First-principles data

NO adsorbed on bare W(110), coverage 0.88 per nm², intact | r2SCAN+rVV10 (remark: at best metastable, as a reacted form is lower in r2SCAN+rVV10) | substrate deformation energy E_def,sub 0.28 eV | adsorbate contribution to the deformation energy 2.37 eV | adsorbate-surface interaction energy relative to the deformed fragments -6.57 eV | ΔEc,nl on adsorption (nonlocal dispersion term) -0.20 eV | change in zero-point vibrational energy on adsorption 0.05 eV | top harmonic vibrational wavenumber of the adsorbate 821 cm-1
trisilylamine adsorbed on hydroxylated rutile SnO2(110), with 4.7 terminal OH and 4.7 bridging OH per nm², molecularly adsorbed at 0.78 per nm² | r2SCAN+rVV10 (remark: at best metastable, as a reacted form is lower in r2SCAN+rVV10) | substrate deformation energy E_def,sub 0.02 eV | adsorbate contribution to the deformation energy 0.04 eV | adsorbate-surface interaction energy relative to the deformed fragments -0.60 eV | ΔEc,nl on adsorption (nonlocal dispersion term) -0.35 eV
trisilylamine adsorbed on bare θ-TaN(0001), ending in Ta, molecularly adsorbed at 1.12 per nm² | r2SCAN+rVV10 (remark: the surface is metastable, as it has a lower form; at best metastable, as a reacted form is lower in r2SCAN+rVV10) | substrate deformation energy E_def,sub 0.12 eV | adsorbate contribution to the deformation energy 4.66 eV | adsorbate-surface interaction energy relative to the deformed fragments -12.74 eV | ΔEc,nl on adsorption (nonlocal dispersion term) -0.79 eV
BF3 on an initially clean (110) surface of NiAl, molecularly adsorbed at 1.08 per nm² | r2SCAN+rVV10 | substrate deformation energy E_def,sub 0.11 eV | adsorbate contribution to the deformation energy 3.15 eV | adsorbate-surface interaction energy relative to the deformed fragments -3.62 eV | ΔEc,nl on adsorption (nonlocal dispersion term) -0.23 eV | change in zero-point vibrational energy on adsorption -0.03 eV | top harmonic vibrational wavenumber of the adsorbate 1225 cm-1